| compound | space group | system | functional | remark | result |
|---|---|---|---|---|---|
| hexagonal SrAl₂As₂ | P6₃/mmc | - | DFT-LDA | doubtful: the gap is so narrow that the bands may be crossed or inverted | calculated bandgap 0.13 eV |
| Cd2Ge2AsP3 | C2 | -2% uniaxial strain along [100] | r²SCAN+rVV10 | - | strain energy Es 2.183 meV/atom; applied uniaxial stress (σ > 0 for tension) -1.499 GPa |